Al4Ag3 (No. 139); DFT (LDA) (remark: doubtful); density of states within about 0.2 eV of the Fermi level: 0.310 states/eV per atom
ordered GaSe0.5S0.5, atomically thin sheet, under an in-plane biaxial strain of +2%; DFT-PBEsol; theoretical band gap: 1.84 eV